We ran GGA-PBEsol on the (11-20) surface of Al2AsSb (R3m) (8.5 Å film) and found that its electron affinity (EA) is 4.05 eV. We ran DFT-LDA on a sheet of WSeTe (R3m) (4 layers) (remark: doubtful) and found that its electron affinity (EA) is 3.32 eV. When the (11-20) surface of wurtzite ZnSe (P63mc) (8.1 Å film) is calculated with PBEsol+D3(BJ), the electron affinity (EA) is 3.74 eV. When ZnSe (cubic, F-43m) is measured, the electron affinity is 4.09 eV. We ran DFT-LDA on a freestanding sheet of Bi2 Ge1 Se2 Te2 (R3m, no. 160) (2 layers) (remark: doubtful) and found that its electron affinity (EA) is 5.29 eV.